Calculated properties

## Hf-site co-substituted SrHfO3 perovskite (1 Mg + 2 Nb, 8-f.u. cell), lowest-energy config. found, stress = 0, SG P-1, pseudocubic a ≤ b ≤ c
r2SCAN+rVV10 results
remark: this method missed its lab check
soft-mode frequency ωs in the a direction: 184 cm^-1
b-axis soft-mode frequency: 84 cm^-1
soft-mode frequency along the c axis: 160 cm^-1
fraction of the a-axis ionic permittivity due to the soft mode: 0.14
soft-mode dielectric strength normalised to the sum over all polar phonons (E ∥ b): 0.11
soft-mode fraction of the ionic dielectric constant along c: 0.23

## rutile TiO2/ZrO2 (001) superlattice, sublayers of 2 and 2 cation planes, stress-free I-4 structure, axes as in undistorted rutile, ordered a ≤ b
r2SCAN+rVV10 results
remark: this method missed its lab check; undoped rutile TiO2 comes out much too soft
soft-mode frequency ωs in the a direction: 153 cm^-1
b-axis soft-mode frequency: 153 cm^-1
soft-mode frequency along the c axis: 178 cm^-1
fraction of the a-axis ionic permittivity due to the soft mode: 0.89
soft-mode dielectric strength normalised to the sum over all polar phonons (E ∥ b): 0.89
soft-mode fraction of the ionic dielectric constant along c: 0.11

## Ba2HfO4 (Ruddlesden-Popper), (001) epilayer, biaxial strain 0%, SG I4/mmm, ideal R-P axes, a ≤ b
DFT-LDA results
remark: the same calculation in r2SCAN+rVV10 missed its lab check; r2SCAN+rVV10 missed a lab check of how strain shifts anatase's soft mode
soft-mode frequency ωs in the a direction: 99 cm^-1
b-axis soft-mode frequency: 99 cm^-1
soft-mode frequency along the c axis: 145 cm^-1
fraction of the a-axis ionic permittivity due to the soft mode: 0.61
soft-mode dielectric strength normalised to the sum over all polar phonons (E ∥ b): 0.61
soft-mode fraction of the ionic dielectric constant along c: 0.34

## perovskite SrHfO3 with 1 Y for Hf and 1 interstitial H in 8 formula units, lowest arrangement found, stress-free, space group P1, pseudocubic axes a ≤ b ≤ c
DFT (PBEsol) results
remark: the same calculation in r2SCAN+rVV10 missed its lab check; the cell is polar, so this may be a frozen ferroelectric's response
soft-mode frequency ωs in the a direction: 122 cm^-1
b-axis soft-mode frequency: 194 cm^-1
soft-mode frequency along the c axis: 58 cm^-1
fraction of the a-axis ionic permittivity due to the soft mode: 0.11
soft-mode dielectric strength normalised to the sum over all polar phonons (E ∥ b): 0.10
soft-mode fraction of the ionic dielectric constant along c: 0.15

## rs-MgO (16-f.u. supercell, 4 Mg replaced with Be), one special quasirandom structure, (001) film biaxially strained by -1%, space group P1, pseudocubic a ≤ b
DFT-LDA results
remark: the same calculation in r2SCAN+rVV10 missed its lab check; r2SCAN+rVV10 missed a lab check of how strain shifts anatase's soft mode
soft-mode frequency ωs in the a direction: 395 cm^-1
b-axis soft-mode frequency: 395 cm^-1
soft-mode frequency along the c axis: 404 cm^-1
fraction of the a-axis ionic permittivity due to the soft mode: 0.12
soft-mode dielectric strength normalised to the sum over all polar phonons (E ∥ b): 0.08
soft-mode fraction of the ionic dielectric constant along c: 0.11

## Ruddlesden-Popper phase Sr3Ti2O7 with 1 Al-for-Ti and 1 Nb-for-Ti substitutions per 2 formula units, lowest arrangement found, stress-free, space group Amm2, the ideal Ruddlesden-Popper cell's axes a ≤ b
r2SCAN+rVV10 results
remark: this method missed its lab check
soft-mode frequency ωs in the a direction: 153 cm^-1
b-axis soft-mode frequency: 153 cm^-1
soft-mode frequency along the c axis: 197 cm^-1
fraction of the a-axis ionic permittivity due to the soft mode: 0.29
soft-mode dielectric strength normalised to the sum over all polar phonons (E ∥ b): 0.29
soft-mode fraction of the ionic dielectric constant along c: 0.30

## a (001) superlattice of perovskite SrTiO3 and SrZrO3, 1 and 1 cation planes in turn, stress-free, space group Pc, pseudocubic axes a ≤ b
DFT-LDA results
remark: the same calculation in r2SCAN+rVV10 missed its lab check; the cell is polar, so this may be a frozen ferroelectric's response; its symmetry isn't settled; omits the quantum motion that keeps real SrTiO3 non-polar
soft-mode frequency ωs in the a direction: 16 cm^-1
b-axis soft-mode frequency: 16 cm^-1
soft-mode frequency along the c axis: 87 cm^-1
fraction of the a-axis ionic permittivity due to the soft mode: 0.15
soft-mode dielectric strength normalised to the sum over all polar phonons (E ∥ b): 0.15
soft-mode fraction of the ionic dielectric constant along c: 0.13

## perovskite-phase CaZrO3, P21/c film in (111) orientation, strained -2% along both in-plane directions, a ≤ b ≤ c in the pseudocubic basis
DFT (PBEsol) results
remark: the same calculation in r2SCAN+rVV10 missed its lab check; r2SCAN+rVV10 missed a lab check of how strain shifts anatase's soft mode
soft-mode frequency ωs in the a direction: 91 cm^-1
b-axis soft-mode frequency: 182 cm^-1
soft-mode frequency along the c axis: 182 cm^-1
fraction of the a-axis ionic permittivity due to the soft mode: 0.56
soft-mode dielectric strength normalised to the sum over all polar phonons (E ∥ b): 0.11
soft-mode fraction of the ionic dielectric constant along c: 0.11

## perovskite SrTiO3 with 1 La for Sr and 1 Al for Ti in 4 formula units, lowest arrangement found, (110) film clamped to the lattice of SrRuO3, space group P1, pseudocubic axes a ≤ b
DFT-LDA results
remark: the same calculation in r2SCAN+rVV10 missed its lab check; functionals disagree on how polar it is; for one orientation of the dopants; the cell is polar, so this may be a frozen ferroelectric's response; r2SCAN+rVV10 missed a lab check of how strain shifts anatase's soft mode; omits the quantum motion that keeps real SrTiO3 non-polar
soft-mode frequency ωs in the a direction: 88 cm^-1
b-axis soft-mode frequency: 88 cm^-1
soft-mode frequency along the c axis: 153 cm^-1
fraction of the a-axis ionic permittivity due to the soft mode: 0.29
soft-mode dielectric strength normalised to the sum over all polar phonons (E ∥ b): 0.13
soft-mode fraction of the ionic dielectric constant along c: 0.11

## anatase TiO2 supercell of 8 formula units with 2 Ti replaced by Al and 1 O vacancy, lowest arrangement found, (001) film at -2% biaxial strain, space group P1, the ideal anatase cell's axes a ≤ b
DFT-LDA results
remark: the same calculation in r2SCAN+rVV10 missed its lab check; the anatase cell is partly reconstructed; functionals give different forms of the anatase cell; r2SCAN+rVV10 missed a lab check of how strain shifts anatase's soft mode
soft-mode frequency ωs in the a direction: 551 cm^-1
b-axis soft-mode frequency: 178 cm^-1
soft-mode frequency along the c axis: 426 cm^-1
fraction of the a-axis ionic permittivity due to the soft mode: 0.10
soft-mode dielectric strength normalised to the sum over all polar phonons (E ∥ b): 0.13
soft-mode fraction of the ionic dielectric constant along c: 0.09

## TiO2:Al,Ta (rutile, 1 Al_Ti + 1 Ta_Ti in 8 f.u.), (110) film at a biaxial strain of +2%, lowest-energy atomic arrangement found, space group P1, ideal rutile basis with a ≤ b
r2SCAN+rVV10 results
remark: this method missed its lab check; for one orientation of the dopants; the cell is polar, so this may be a frozen ferroelectric's response; r2SCAN+rVV10 missed a lab check of how strain shifts anatase's soft mode; undoped rutile TiO2 comes out much too soft
soft-mode frequency ωs in the a direction: 31 cm^-1
b-axis soft-mode frequency: 31 cm^-1
soft-mode frequency along the c axis: 31 cm^-1
fraction of the a-axis ionic permittivity due to the soft mode: 0.39
soft-mode dielectric strength normalised to the sum over all polar phonons (E ∥ b): 0.72
soft-mode fraction of the ionic dielectric constant along c: 0.12

## SrHfO3 perovskite (2 Y_Hf + 1 O vacancy per 8 f.u.), most stable configuration found, stress-free, Pm symmetry, pseudocubic setting (a ≤ b ≤ c)
DFT (PBEsol) results
remark: the same calculation in r2SCAN+rVV10 missed its lab check
soft-mode frequency ωs in the a direction: 64 cm^-1
b-axis soft-mode frequency: 218 cm^-1
soft-mode frequency along the c axis: 131 cm^-1
fraction of the a-axis ionic permittivity due to the soft mode: 0.20
soft-mode dielectric strength normalised to the sum over all polar phonons (E ∥ b): 0.13
soft-mode fraction of the ionic dielectric constant along c: 0.11

## SrTiO3 perovskite (1 Ca_Ti + 1 O vacancy per 4 f.u.), most stable configuration found, fully relaxed, monoclinic Cm, pseudocubic a ≤ b ≤ c
DFT-LDA results
remark: the same calculation in r2SCAN+rVV10 missed its lab check; the perovskite cell is partly reconstructed; the cell is polar, so this may be a frozen ferroelectric's response; omits the quantum motion that keeps real SrTiO3 non-polar
soft-mode frequency ωs in the a direction: 149 cm^-1
b-axis soft-mode frequency: 128 cm^-1
soft-mode frequency along the c axis: 196 cm^-1
fraction of the a-axis ionic permittivity due to the soft mode: 0.15
soft-mode dielectric strength normalised to the sum over all polar phonons (E ∥ b): 0.22
soft-mode fraction of the ionic dielectric constant along c: 0.11

## (Mg, Sb) co-doped anatase TiO2 (1 Mg_Ti + 2 Sb_Ti in 8 f.u.), most stable of the configurations tested, unstressed, P2 space group, axes in the ideal anatase setting with a ≤ b
DFT-LDA results
remark: the same calculation in r2SCAN+rVV10 missed its lab check
soft-mode frequency ωs in the a direction: 139 cm^-1
b-axis soft-mode frequency: 139 cm^-1
soft-mode frequency along the c axis: 311 cm^-1
fraction of the a-axis ionic permittivity due to the soft mode: 0.11
soft-mode dielectric strength normalised to the sum over all polar phonons (E ∥ b): 0.11
soft-mode fraction of the ionic dielectric constant along c: 0.18

## (111)-stacked superlattice of perovskite-structured SrTiO3 and LaAlO3, 3/1 periodicity in cation planes, stress-free cell, space group P1, pseudocubic frame with a ≤ b ≤ c
DFT (PBEsol) results
remark: the same calculation in r2SCAN+rVV10 missed its lab check; the cell is polar, so this may be a frozen ferroelectric's response; omits the quantum motion that keeps real SrTiO3 non-polar
soft-mode frequency ωs in the a direction: 94 cm^-1
b-axis soft-mode frequency: 133 cm^-1
soft-mode frequency along the c axis: 164 cm^-1
fraction of the a-axis ionic permittivity due to the soft mode: 0.11
soft-mode dielectric strength normalised to the sum over all polar phonons (E ∥ b): 0.11
soft-mode fraction of the ionic dielectric constant along c: 0.25

## perovskite-phase CaTiO3, (001) film at +3% biaxial strain, space group Pmn21, pseudocubic axes a ≤ b
r2SCAN+rVV10 results
remark: this method missed its lab check; the cell is polar, so this may be a frozen ferroelectric's response; r2SCAN+rVV10 missed a lab check of how strain shifts anatase's soft mode
soft-mode frequency ωs in the a direction: 132 cm^-1
b-axis soft-mode frequency: 132 cm^-1
soft-mode frequency along the c axis: 157 cm^-1
fraction of the a-axis ionic permittivity due to the soft mode: 0.11
soft-mode dielectric strength normalised to the sum over all polar phonons (E ∥ b): 0.11
soft-mode fraction of the ionic dielectric constant along c: 0.15

## Y-substituted rutile TiO2 (8-f.u. supercell, 2 Y_Ti, 1 oxygen vacancy), most stable configuration found, (110)-oriented film coherently strained on RuO2, Cm symmetry, ideal rutile axes with a ≤ b
DFT-LDA results
remark: the same calculation in r2SCAN+rVV10 missed its lab check; the rutile cell is partly reconstructed; for one orientation of the dopants; the cell is polar, so this may be a frozen ferroelectric's response; r2SCAN+rVV10 missed a lab check of how strain shifts anatase's soft mode; undoped rutile TiO2 comes out much too soft
soft-mode frequency ωs in the a direction: 149 cm^-1
b-axis soft-mode frequency: 136 cm^-1
soft-mode frequency along the c axis: 63 cm^-1
fraction of the a-axis ionic permittivity due to the soft mode: 0.15
soft-mode dielectric strength normalised to the sum over all polar phonons (E ∥ b): 0.13
soft-mode fraction of the ionic dielectric constant along c: 0.37

## Sn-doped CaTiO3 perovskite (5 Sn replacing Ti per 8 f.u.), single quasirandom supercell with P1 symmetry at zero stress, pseudocubic axes a, b, c from shortest to longest
DFT-LDA results
remark: the same calculation in r2SCAN+rVV10 missed its lab check; the cell is polar, so this may be a frozen ferroelectric's response
soft-mode frequency ωs in the a direction: 111 cm^-1
b-axis soft-mode frequency: 211 cm^-1
soft-mode frequency along the c axis: 215 cm^-1
fraction of the a-axis ionic permittivity due to the soft mode: 0.22
soft-mode dielectric strength normalised to the sum over all polar phonons (E ∥ b): 0.12
soft-mode fraction of the ionic dielectric constant along c: 0.09

## rutile TiO2 with 2 Y for Ti and 1 O vacancy in 8 formula units, lowest arrangement found, (110) film at +2% biaxial strain, space group Imm2, the ideal rutile cell's axes a ≤ b
r2SCAN+rVV10 results
remark: this method missed its lab check; for one orientation of the dopants; r2SCAN+rVV10 missed a lab check of how strain shifts anatase's soft mode; undoped rutile TiO2 comes out much too soft
soft-mode frequency ωs in the a direction: 172 cm^-1
b-axis soft-mode frequency: 172 cm^-1
soft-mode frequency along the c axis: 93 cm^-1
fraction of the a-axis ionic permittivity due to the soft mode: 0.75
soft-mode dielectric strength normalised to the sum over all polar phonons (E ∥ b): 0.75
soft-mode fraction of the ionic dielectric constant along c: 0.11

## Pb-substituted rutile TiO2 (16-f.u. supercell, 1 Pb_Ti, 1 oxygen vacancy), stress-free Cm structure, most stable atomic arrangement found, ideal rutile cell setting (a ≤ b)
DFT (PBEsol) results
remark: the same calculation in r2SCAN+rVV10 missed its lab check; the rutile cell is partly reconstructed; the rutile cell can't hold a distortion that may lower it; the cell is polar, so this may be a frozen ferroelectric's response; undoped rutile TiO2 comes out much too soft
soft-mode frequency ωs in the a direction: 61 cm^-1
b-axis soft-mode frequency: 61 cm^-1
soft-mode frequency along the c axis: 66 cm^-1
fraction of the a-axis ionic permittivity due to the soft mode: 0.10
soft-mode dielectric strength normalised to the sum over all polar phonons (E ∥ b): 0.10
soft-mode fraction of the ionic dielectric constant along c: 0.29

## Ca-doped BaTiO3 perovskite (1 Ca replacing Ba per 8 f.u.), stress-free, space group Cm, pseudocubic axes a ≤ b ≤ c
DFT (PBEsol) results
remark: the same calculation in r2SCAN+rVV10 missed its lab check; functionals give different space groups; the cell is polar, so this may be a frozen ferroelectric's response
soft-mode frequency ωs in the a direction: 79 cm^-1
b-axis soft-mode frequency: 79 cm^-1
soft-mode frequency along the c axis: 79 cm^-1
fraction of the a-axis ionic permittivity due to the soft mode: 0.10
soft-mode dielectric strength normalised to the sum over all polar phonons (E ∥ b): 0.10
soft-mode fraction of the ionic dielectric constant along c: 0.21

## Ga-substituted rutile TiO2 with interstitial lithium (8-f.u. supercell, 2 Ga_Ti, 2 Li_i), lowest-energy configuration found, relaxed to zero stress, space group C2, parent rutile axes with a ≤ b
r2SCAN+rVV10 results
remark: this method missed its lab check; functionals give different forms of the rutile cell; undoped rutile TiO2 comes out much too soft
soft-mode frequency ωs in the a direction: 152 cm^-1
b-axis soft-mode frequency: 152 cm^-1
soft-mode frequency along the c axis: 125 cm^-1
fraction of the a-axis ionic permittivity due to the soft mode: 0.11
soft-mode dielectric strength normalised to the sum over all polar phonons (E ∥ b): 0.14
soft-mode fraction of the ionic dielectric constant along c: 0.20

## Ba-doped SrTiO3 perovskite (3 Ba replacing Sr per 4 f.u.), lowest arrangement found, (110) film at 0% biaxial strain, space group Pm, pseudocubic axes a ≤ b
DFT-LDA results
remark: the same calculation in r2SCAN+rVV10 missed its lab check; for one orientation of the dopants; the cell is polar, so this may be a frozen ferroelectric's response; r2SCAN+rVV10 missed a lab check of how strain shifts anatase's soft mode; omits the quantum motion that keeps real SrTiO3 non-polar
soft-mode frequency ωs in the a direction: 95 cm^-1
b-axis soft-mode frequency: 95 cm^-1
soft-mode frequency along the c axis: 125 cm^-1
fraction of the a-axis ionic permittivity due to the soft mode: 0.17
soft-mode dielectric strength normalised to the sum over all polar phonons (E ∥ b): 0.17
soft-mode fraction of the ionic dielectric constant along c: 0.34

## (Y, Sb) co-doped anatase TiO2 (1 Y_Ti + 1 Sb_Ti in 8 f.u.), configuration: lowest energy found, stress: zero, space group: Cm, axes: ideal anatase with a ≤ b
DFT-LDA results
remark: the same calculation in r2SCAN+rVV10 missed its lab check; functionals disagree on whether it's polar; the cell is polar, so this may be a frozen ferroelectric's response
soft-mode frequency ωs in the a direction: 263 cm^-1
b-axis soft-mode frequency: 41 cm^-1
soft-mode frequency along the c axis: 276 cm^-1
fraction of the a-axis ionic permittivity due to the soft mode: 0.26
soft-mode dielectric strength normalised to the sum over all polar phonons (E ∥ b): 0.16
soft-mode fraction of the ionic dielectric constant along c: 0.12

## Si-doped rutile TiO2 (1 Si replacing Ti in 8 formula units), Cm phase, epitaxially strained in the (110) plane to match MoO2, ideal rutile parent axes ordered a ≤ b
DFT (PBEsol) results
remark: the same calculation in r2SCAN+rVV10 missed its lab check; for one orientation of the dopants; the cell is polar, so this may be a frozen ferroelectric's response; r2SCAN+rVV10 missed a lab check of how strain shifts anatase's soft mode; undoped rutile TiO2 comes out much too soft
soft-mode frequency ωs in the a direction: 77 cm^-1
b-axis soft-mode frequency: 77 cm^-1
soft-mode frequency along the c axis: 138 cm^-1
fraction of the a-axis ionic permittivity due to the soft mode: 0.11
soft-mode dielectric strength normalised to the sum over all polar phonons (E ∥ b): 0.11
soft-mode fraction of the ionic dielectric constant along c: 0.23

## TiO2 with a rutile-type crystal structure, (100) film at 0% biaxial strain, space group I212121, the ideal rutile cell's axes
DFT (PBEsol) results
remark: the same calculation in r2SCAN+rVV10 missed its lab check; its symmetry isn't settled; r2SCAN+rVV10 missed a lab check of how strain shifts anatase's soft mode; undoped rutile TiO2 comes out much too soft
soft-mode frequency ωs in the a direction: 103 cm^-1
b-axis soft-mode frequency: 103 cm^-1
soft-mode frequency along the c axis: 73 cm^-1
fraction of the a-axis ionic permittivity due to the soft mode: 0.38
soft-mode dielectric strength normalised to the sum over all polar phonons (E ∥ b): 0.61
soft-mode fraction of the ionic dielectric constant along c: 0.99

## Zr-doped BaTiO3 perovskite (5 Zr replacing Ti per 8 f.u.), unstressed Pm structure, one quasi-random configuration, a ≤ b ≤ c in pseudocubic notation
DFT-LDA results
remark: the same calculation in r2SCAN+rVV10 missed its lab check; functionals give different space groups; the cell is polar, so this may be a frozen ferroelectric's response
soft-mode frequency ωs in the a direction: 115 cm^-1
b-axis soft-mode frequency: 107 cm^-1
soft-mode frequency along the c axis: 82 cm^-1
fraction of the a-axis ionic permittivity due to the soft mode: 0.44
soft-mode dielectric strength normalised to the sum over all polar phonons (E ∥ b): 0.40
soft-mode fraction of the ionic dielectric constant along c: 0.11

## anatase TiO2 supercell of 16 formula units with 1 Ti replaced by Al and 1 H added interstitially, most stable of the configurations tested, unstressed, P1 space group, axes in the ideal anatase setting with a ≤ b
DFT (PBEsol) results
remark: the same calculation in r2SCAN+rVV10 missed its lab check
soft-mode frequency ωs in the a direction: 193 cm^-1
b-axis soft-mode frequency: 244 cm^-1
soft-mode frequency along the c axis: 317 cm^-1
fraction of the a-axis ionic permittivity due to the soft mode: 0.16
soft-mode dielectric strength normalised to the sum over all polar phonons (E ∥ b): 0.27
soft-mode fraction of the ionic dielectric constant along c: 0.14

## Nd-substituted rutile TiO2 with interstitial hydrogen (8-f.u. supercell, 1 Nd_Ti, 1 H_i), lowest-energy configuration found, relaxed to zero stress, space group P1, parent rutile axes with a ≤ b
r2SCAN+rVV10 results
remark: this method missed its lab check; the rutile cell is partly reconstructed; the cell is polar, so this may be a frozen ferroelectric's response; undoped rutile TiO2 comes out much too soft
soft-mode frequency ωs in the a direction: 217 cm^-1
b-axis soft-mode frequency: 217 cm^-1
soft-mode frequency along the c axis: 121 cm^-1
fraction of the a-axis ionic permittivity due to the soft mode: 0.47
soft-mode dielectric strength normalised to the sum over all polar phonons (E ∥ b): 0.33
soft-mode fraction of the ionic dielectric constant along c: 0.34

## perovskite-phase SrTiO3, P-1 film in (111) orientation, strained -0.5% along both in-plane directions, a ≤ b ≤ c in the pseudocubic basis
DFT-LDA results
remark: the same calculation in r2SCAN+rVV10 missed its lab check; functionals disagree on whether it's polar; r2SCAN+rVV10 missed a lab check of how strain shifts anatase's soft mode; omits the quantum motion that keeps real SrTiO3 non-polar
soft-mode frequency ωs in the a direction: 70 cm^-1
b-axis soft-mode frequency: 70 cm^-1
soft-mode frequency along the c axis: 94 cm^-1
fraction of the a-axis ionic permittivity due to the soft mode: 0.36
soft-mode dielectric strength normalised to the sum over all polar phonons (E ∥ b): 0.66
soft-mode fraction of the ionic dielectric constant along c: 0.83

## perovskite SrTiO3 with 1 Hf for Ti in 4 formula units, (001) film at +2% biaxial strain, space group P1, pseudocubic axes a ≤ b
r2SCAN+rVV10 results
remark: this method missed its lab check; for one orientation of the dopants; the cell is polar, so this may be a frozen ferroelectric's response; r2SCAN+rVV10 missed a lab check of how strain shifts anatase's soft mode; omits the quantum motion that keeps real SrTiO3 non-polar
soft-mode frequency ωs in the a direction: 205 cm^-1
b-axis soft-mode frequency: 53 cm^-1
soft-mode frequency along the c axis: 105 cm^-1
fraction of the a-axis ionic permittivity due to the soft mode: 0.20
soft-mode dielectric strength normalised to the sum over all polar phonons (E ∥ b): 0.14
soft-mode fraction of the ionic dielectric constant along c: 0.57

## rutile TiO2/SiO2 (001) superlattice, 2 and 2 cation planes in turn, stress-free, space group P21, the ideal rutile cell's axes a ≤ b
DFT (PBEsol) results
remark: the same calculation in r2SCAN+rVV10 missed its lab check; functionals disagree on whether it's polar; the cell is polar, so this may be a frozen ferroelectric's response; undoped rutile TiO2 comes out much too soft
soft-mode frequency ωs in the a direction: 48 cm^-1
b-axis soft-mode frequency: 53 cm^-1
soft-mode frequency along the c axis: 377 cm^-1
fraction of the a-axis ionic permittivity due to the soft mode: 0.97
soft-mode dielectric strength normalised to the sum over all polar phonons (E ∥ b): 0.96
soft-mode fraction of the ionic dielectric constant along c: 0.80